First-principles data

the reaction Ru(hfac)* + O* → Ru(CF3C(O)CC(CF3)O)* + OH* on Ru(0001), hfac: hexafluoroacetylacetonate
functional: RPBE//rev-vdW-DF2
remark: the barrier may be far too high, as the path may not begin at the reactant's lowest pose
activation barrier from reactants adsorbed at infinite separation: 1.34 eV

cyclo[C(CHCH)CCCHCHCH]_ad + O_ad → cyclo[C(CHC)CCCHCHCH]_ad + OH_ad on the (321) surface of Mo
functional: rev-vdW-DF2
remark: this method missed its lab check
activation barrier from reactants adsorbed at infinite separation: 1.07 eV

CHCHCHCHCHCHO* + O* → CHCHCHCHCHCO* + OH* on Rh(111)
functional: RPBE//rev-vdW-DF2
activation barrier from reactants adsorbed at infinite separation: 1.49 eV

reaction IrCp(CO)2* + H* → Ir(CO)2* + CpH* on Ir(211)
functional: rev-vdW-DF2
remark: this method missed its lab check; a pose with a barely broken bond is lower; the saddle is only one stage's, and another may be higher; DFT didn't follow the whole path
activation barrier from reactants adsorbed at infinite separation: 0.99 eV